Calculations on LaRh3B2 [P6/mmm] with r2SCAN yield a superconducting transition temperature for μ* = 0.10 of 7.8 K and a superconducting transition temperature for μ* = 0.16 of 4.7 K.
Calculations on SrIrGe3 [I4mm] with PBEsol with spin–orbit coupling yield a superconducting transition temperature for μ* = 0.10 of 0.56 K and a superconducting transition temperature for μ* = 0.16 of 0.00 K.
Calculations on LiCaPb [P-6m2] with PBEsol with spin–orbit coupling yield a superconducting transition temperature for μ* = 0.10 of 0.00 K and a superconducting transition temperature for μ* = 0.16 of 0.00 K.
Calculations on Zr5GeSb3 [P63/mcm] with PBEsol with spin–orbit coupling yield a superconducting transition temperature for μ* = 0.10 of 0.48 K and a superconducting transition temperature for μ* = 0.16 of 0.00 K.
Calculations on TaW [Imma] with r2SCAN yield a superconducting transition temperature for μ* = 0.10 of 0.26 K and a superconducting transition temperature for μ* = 0.16 of 0.00 K.
With PBEsol with spin–orbit coupling, we obtain for ThRh2 [P63/mmc] a superconducting transition temperature for μ* = 0.10 of 0.00 K and a superconducting transition temperature for μ* = 0.16 of 0.00 K.
With r2SCAN, we obtain for Pt2RhSn [P4/mmm] a superconducting transition temperature for μ* = 0.10 of 0.58 K and a superconducting transition temperature for μ* = 0.16 of 0.00 K.
Calculations on Ta3W [P4/mmm] with r2SCAN yield a superconducting transition temperature for μ* = 0.10 of 5.3 K and a superconducting transition temperature for μ* = 0.16 of 2.7 K.